Simulation summary

Crystal, Space group, System, Functional, Remark, Result
orthorhombic titanium ruthenium silicide (TiRuSi), "Pnma, orthorhombic", "r²SCAN geometry, b < a < c setting", HSE06 + Boltzmann transport with a constant relaxation time, "the same calculation in r2SCAN missed its lab check on Hall coefficients for a constant mean free path; its Fermi surface is small, so slight doping could change this greatly; the mean Hall coefficient's sign depends on the scattering that is assumed", "ordinary Hall coefficient for B ∥ a and ω_cτ ≪ 1 at 295 K (R_H < 0 for electrons) 198 ×10⁻¹⁰ m³/C; ordinary low-field Hall coefficient R_H for B ∥ b at 295 K (negative for electrons) 115 ×10⁻¹⁰ m³/C; R_H (ordinary, B → 0, B ∥ c, T = 295 K, negative if electron-like) 54.4 ×10⁻¹⁰ m³/C; orientation-averaged normal Hall coefficient at 295 K (low field, negative for n-type conduction) 123 ×10⁻¹⁰ m³/C"
"STHs (O-O peroxide defect, q = +2) in a-In-Ga-O (In/Ga = 3/1)", -, "localized within a few Å of an O site at the valence band maximum, originally coordinated by one Ga (1.81 Å) and two In (2.08, 2.09 Å)", DD-PBE0, "a learned potential made the glass; not checked against measurements, and a related check on crystals missed; a single hole may be bound too weakly; one site in one model", effective electron correlation energy (U) -0.72 eV
wurtzite GaN, -, "fluorine-on-nitrogen substitution, net spin moment: 0 μB for charge +2, 1 μB for charge +1", r²SCAN + one-dimensional multiphonon theory with HSE06 coupling, "one charge is never the lowest (negative U); one vibration describes it poorly; such values missed their lab check badly, and real capture can be far faster", "σ_p (direct multiphonon, 300 K, q = +1) 1.8e-21 cm²"
formation of RhH(SiH3)Cl(CO) from RhCl(CO) and SiH4 by gas-phase oxidative addition, -, -, ωB97X-D3(BJ), -, S(TS) − S(separated reactants) at 298 K and 1 bar on the triplet path -114.3 J/(mol K); ΔE_ZPE (triplet TS minus separated reactants) -2.6 kJ mol⁻¹
w-ZnO(10-10) (wurtzite) following HF adsorption on the clean surface to θ = 1.5 nm⁻², -, surface unit cell of 1.34 nm², r²SCAN+rVV10, -, "avg. Bader partial charge, added F on 1 Zn -0.77 e; d(F-Zn), mean for added F bonded to 1 Zn 1.864 angstrom"
cubic Mo, "Im-3m, cubic", "step edge parallel to [01-1] (vicinal tilt toward (111)) between (211) terraces, vicinal model: unreconstructed (533), single-height steps, terrace width = 14.4 Å", RPBE on rescaled PBEsol geometries, "the same calculation in r2SCAN+rVV10 missed its lab check; not converged with the slab's thickness or the k-mesh; depends on the convention for the terraces' area, here their perpendicular projection", energy to form one repeat length of step edge 303 meV; step formation energy β per unit length 67.6 meV/Å
clean (110) surface of GaAs following HF adsorption to a coverage of 0.7 molecules/nm², -, "removal of one surface atom as GaF(g), surface unit cell of 1.35 nm²", rev-vdW-DF2//r²SCAN+rVV10, not checked against measurements; an upper bound, "minimum removal energy over the sites sampled, any ligands coming from the surface 1.90 eV"
interstitial hydrogen close to the interface of a-HfO2 on 1L WSe2, -, "0.4 Å into the monolayer WSe2 from interface 1, bonded to 1 O at charge +1, bonded to 1 Hf at charge -1", r²SCAN+rVV10, one site in one model; shallow levels aren't counted; its depth differs with its charge, equilibrium charge state at E_F = E_VBM of monolayer WSe2 1 e; most stable charge state for E_F at the CBM of single-layer WSe2 -1 e
gas-phase electron-impact ion-pair formation C4H2 + e⁻ → C2H⁺ + C2H⁻ + e⁻, -, parent molecule: butadiyne, CCSD(T)//ωB97X-D3(BJ), not checked against measurements, thermochemical threshold E_th(0 K) 15.54 eV
PbHfO3 (4H), -, "stress-free, space group Cc", HSE06 on r²SCAN+rVV10 geometries, not checked against measurements; the 4H hexagonal cell's phonons weren't tested, computed E_gap 4.4 eV
F on O's site in amorphous InGaZnO4, -, "charge +1, as a fluoride ion, with F bonded to Zn at 2.03 Å, Zn at 2.11 Å, In at 2.16 Å", DFT-r2SCAN, a learned potential made the glass, harmonic wavenumber of the highest localised defect vibration (host immobilised) 366 cm-1; Bader charge q_Bader of that F -0.79 e
RuTi, Pm-3m, "Cu migration by the vacancy mechanism, on Ti's site, paired with a vacancy of Ti", DFT-r2SCAN, -, "copper Bader net charge in the minimum-energy state -0.12 e; m_Cu, lowest-energy state 0.0 Bohr magnetons; defect-induced volume change upon relaxation, lowest-energy state -9.4 Å³; minimum Cu-Ru distance in the ground state 2.69 angstrom; minimum Cu-Ti distance in the ground state 2.95 angstrom"
OH-terminated amorphous Al2O3 (7.2 OH nm⁻²), -, "inhibitor layer of imidazole (bound by imidazole → imidazole*), 1.11 nm² slab cell, inhibitor loading 0.9 molecules/nm²", r²SCAN+rVV10, one patch of a glass that a learned potential made; the slab has a lower form, "mean N-Al bond length to the surface 2.00 angstrom; average Bader partial charge of the largest surface-bound fragment of a molecule 0.02 e; Δμ_z of the cell relative to the uninhibited surface, with z along the outward normal and positive meaning positive end outward 0.80 e Å"
gaseous VO2(OH), -, name: hydroxodioxovanadium, ωB97X-D3(BJ), -, q_Hirshfeld(V) 0.81 e; partial charge (Hirshfeld) per terminal O on the central V -0.33 e; q_Hirshfeld(OH) -0.15 e
H-covered Si(111) with one adatom bound to each topmost Si, -, "etch step (*Si)GeCl3 → *SiCl + GeCl2(g) (GeCl2 leaving), 1.15 nm² supercell", r²SCAN+rVV10, -, Si-Cl distance at the transition state (a bond that the reaction forms) 2.62 Å; germanium–chlorine separation in the transition state for the bond that breaks 2.35 angstrom; germanium–silicon separation in the transition state for the bond that breaks 2.64 angstrom
monoclinic scandium aluminum nitride (ScAl7N8), "Cm, monoclinic", "molybdenum-on-aluminum substitution, ordered alloy, Wyckoff position 2a, coordinated by 4 N at an average distance of 1.91 Å", DD-RSH-CAM, -, "closest molybdenum–nitrogen distance, charge state 0 2.04 angstrom; off-center distance of the Mo dopant, charge state 0 0.27 angstrom; closest molybdenum–nitrogen distance, charge state -1 2.14 angstrom; off-center distance of the Mo dopant, charge state -1 0.20 angstrom; closest molybdenum–nitrogen distance, charge state -2 2.07 angstrom; off-center distance of the Mo dopant, charge state -2 0.29 angstrom"
isolated neutral As–Sn atom pair, -, "lowest electronic state found, head-on collision, vs. center-of-mass energy", scalar-relativistic CCSD(T), not checked against measurements, minimum interatomic separation R_min in a collision at 1 eV 1.880 angstrom; minimum interatomic separation R_min in a collision at 3 eV 1.797 angstrom; minimum interatomic separation R_min in a collision at 10 eV 1.625 angstrom; minimum interatomic separation R_min in a collision at 30 eV 1.403 angstrom; minimum interatomic separation R_min in a collision at 100 eV 1.131 angstrom; minimum interatomic separation R_min in a collision at 300 eV 0.900 angstrom
"the aqueous conversion of [Pb(C6H5N3)(H2O)4]²⁺ (roughly square pyramidal, singlet, ligand bound by 1 ring N, protonated at ring N) to [Pb(C6H5N3)(H2O)5]²⁺ (octahedral, singlet, ligand bound by 1 ring N, protonated at ring N)", -, "balanced by liquid water; ligand, in any protonation state: benzotriazole", ωB97M-V/SMD//B3LYP-D4 with no outer waters, not checked against measurements, Gibbs energy change under standard-state conditions at 25 °C 11.7 kJ mol⁻¹
gaseous SeH, -, name: selenium monohydride, binary-encounter-Bethe (BEB) theory on Hartree-Fock orbitals with an ωB97M-V threshold, not checked against measurements, total electron-impact ionization cross section Q_ion(10 eV) 0.0219 Å²; total electron-impact ionization cross section Q_ion(12 eV) 0.436 Å²; total electron-impact ionization cross section Q_ion(15 eV) 1.25 Å²; total electron-impact ionization cross section Q_ion(20 eV) 2.50 Å²; total electron-impact ionization cross section Q_ion(30 eV) 3.87 Å²; total electron-impact ionization cross section Q_ion(50 eV) 4.68 Å²
the gas-phase reaction Pt(CH3)2(cod) → Pt(cyclo[CH2CH2CHCHCH2CHCHCH])(CH3) + CH4, -, "cod: 1,5-cyclooctadiene", optB88-vdW//PBE0-D3(BJ), "the same calculation in ωB97M-V missed its lab check on main-group barriers; a bond opens before this saddle, over an unknown barrier", activation enthalpy at 298 K (one step) 217.5 kJ mol⁻¹
pre-reaction complex of the gas-phase ligand exchange WBr5 + BH3 → WHBr4 + BH2Br, -, spin-1/2 state, ωB97X-D3(BJ), -, B-Br bond distance (bond that forms during the reaction) 2.32 angstrom; B-Br Mayer bond order (bond formed by the reaction) 0.47
amorphous indium gallium zinc oxide with an atomic ratio of In:Ga:Zn = 1:1:4, -, "Ga atom (bonded to 5 O; 3.54 Å from the defect) at an O vacancy holding one H (charge +1; as H on metal; the missing O was bonded to 1 Ga and 3 Zn; nearest metals Ga at 1.7 Å, Zn at 1.9 Å, Zn at 2.5 Å, Zn at 2.6 Å and Zn at 3.2 Å)", LAK on r²SCAN geometries, such values missed their lab check; a learned potential made the glass; includes a lasting rearrangement of the glass, ⁷¹Ga quadrupole coupling C_Q (eQV_zz/h) 23.6 MHz
perovskite SrTiO3 with 2 Ta substituting for Ti and 1 Sr vacancy per 8 formula units, -, "most favorable arrangement found, cell and ions relaxed, space group P2, referred to pseudo-cubic axes a ≤ b ≤ c", DFT-PBEsol, not checked against measurements, cell parameter a 3.884 angstrom; lattice parameter b 3.891 angstrom; c 3.949 angstrom; volume per f.u. 59.67 Å³; average bond angle at anions shared by neighboring octahedra 169.3 °; maximum angular distortion of the unit cell from 90° 0.1 °
clean TiN(100) surface, -, "H2 adsorbed on a full inhibitor layer of pyridine (bound by pyridine → C5H4N* + ½ H2; 4.5 per nm²), 1.78 nm² surface unit cell", r²SCAN+rVV10, this method missed its lab check on layers' densities and losses, energy change on adsorption of the intact molecule (negative if bound) -0.18 eV